TbPO4 (space group I41/amd); revPBE; polycrystalline shear modulus G: 55.4 GPa; isotropic modulus of elasticity E: 144 GPa; polycrystalline Poisson's ratio ν: 0.301; single-crystal elastic constant C11: 213 GPa; single-crystal elastic constant C12: 23.3 GPa; single-crystal elastic constant C13: 85.5 GPa